{"formula": "alpha-quartz SiO2", "sg": "P3221, trigonal", "case": "Ga–B complex (Ga_Si–B_Si), charge -1, spin 1/2, about C1 symmetry, nucleus: Si with 4 O at 1.60 to 1.62 Å, 3.56 Å from the atom with the most spin", "xc": "PBEsol on HSE06 geometries", "remark": "the isotropic part lacks core polarization", "²⁹Si isotropic hyperfine coupling constant [MHz]": 5.73, "A_dip(²⁹Si) (A∥ = A_iso + 2A_dip) [MHz]": -0.56}
{"formula": "Si-I", "case": "substitutional Au atom (Au_Si), charge 0, spin 1/2, about C1 symmetry, nucleus: Si with 4 Si at 2.35 to 2.36 Å, 7.79 Å from the atom with the most spin", "xc": "HSE06", "remark": "not the lowest state that a search found; the ground state is unsure; the isotropic part lacks core polarization", "²⁹Si isotropic hyperfine coupling constant [MHz]": -18.5, "A_dip(²⁹Si) (A∥ = A_iso + 2A_dip) [MHz]": -4.26}
{"formula": "3C-SiC", "sg": "F-43m", "case": "vacancy of C, 3C polytype, charge +1, spin 1/2, about Cs symmetry, nucleus: Si with 4 C at 1.88 to 1.89 Å, 3.03 Å from the atom with the most spin, mean of 4 alike", "xc": "r2SCAN on HSE06 geometries", "remark": "the isotropic part lacks core polarization", "²⁹Si isotropic hyperfine coupling constant [MHz]": -11.4, "A_dip(²⁹Si) (A∥ = A_iso + 2A_dip) [MHz]": -1.36}
{"formula": "β-Si3N4", "case": "O–Ge complex (O_i–Ge_Si), charge -1, spin 1/2, about C1 symmetry, nucleus: Si with 4 N at 1.72 to 1.75 Å, 2.98 Å from the atom with the most spin", "xc": "r2SCAN on HSE06 geometries", "remark": "this charge is never the stable one; the isotropic part lacks core polarization", "²⁹Si isotropic hyperfine coupling constant [MHz]": 1.58, "A_dip(²⁹Si) (A∥ = A_iso + 2A_dip) [MHz]": -0.59}